Calculated properties

r2SCAN run on Ca6Au5In in Cmmm finished: average QTAIM charge of Ca = 1.38 e, average QTAIM charge of Au = -1.45 e, average QTAIM charge of In = -1.00 e
r2SCAN run on Y6GaS4 in Cmcm finished: reflectance at 450 nm = 37 %, reflectance at 550 nm = 51 %, reflectance at 633 nm = 56 %, reflectance at 650 nm = 56 %
r2SCAN+rVV10 run on Ca8Bi5As in I-4 finished: compression modulus = 40 GPa
r2SCAN+rVV10 run on C16H8Cl2N2O2S2 in P-1 finished: C44 = 15.3 GPa, C55 = 13.3 GPa, C66 = 14.4 GPa, C14 = -5.6 GPa, C15 = -4.6 GPa, C16 = 5.2 GPa